First-principles data

- GaP (gallium monophosphide), complex formed by an O substitutional on P and a S substitutional on P (O_P–S_P): DFT-HSE06 association energy (O_P^+1 + S_P^+1 -> (O_P–S_P)^+2, positive if bound) -0.20 eV
- AlVW2O8 (P2/c, no. 13), (010) surface, outermost layer 4 O, subsurface AlV, from the bulk band edges: r2SCAN+U electron affinity (EA) 3.6 eV
- Cd2Sn2As3P (C2, no. 5), (110) surface, outermost layer a half-occupied layer of Cd, subsurface As: r2SCAN+rVV10 averaged surface energy E_surf 0.79 J/m², directionally averaged mean tensile surface stress f 0.8 N/m
- Cd4TeSe3 (P-43m), (100) surface, ending in half a plane of Cd over 2 Se, from the bulk band edges: r2SCAN+rVV10 valence band maximum below the vacuum level 5.6 eV
- AgBi3O2(PO4)2 (P1, no. 1), C substitutional on O (C_O), position 1a, x/a = 0.21, y/b = 0.51, z/c = 0.73: r2SCAN with HSE06 band edges (remark: further charges may be stable) number of unpaired spins in charge state 0 2, number of unpaired spins in charge state -1 1, number of unpaired spins in charge state -2 0.00
- high-temperature clinoenstatite (magnesium metasilicate) (C2/c, no. 15), Li substitutional on Mg (Li_Mg), 4e site (0, 0.74, 0.25): r2SCAN with HSE06 band edges (remark: further charges may be stable) transition level ε(0/-1) measured from the VBM 1.98 eV, transition level ε(0/-1) measured down from the CBM 4.60 eV
- Er3CuSnS7 (P63, no. 173), Mg substitutional on Er (Mg_Er): DFT-HSE06 (remark: further charges may be stable; 4f levels left out) transition level ε(+1/0) measured from the VBM 0.25 eV, transition level ε(+1/0) measured down from the CBM 2.24 eV, transition level ε(0/-1) measured from the VBM 0.49 eV, transition level ε(0/-1) measured down from the CBM 1.99 eV
- KCrO2 (R-3m), (10-11) surface, ending in half a plane of K over O: r2SCAN+U (remark: The ionisation energy lies outside the usual range, so it may be wrong) energy of occupied surface states above the valence band maximum 0.23 eV, mean tensile surface stress (τ11 + τ22)/2 0.8 N/m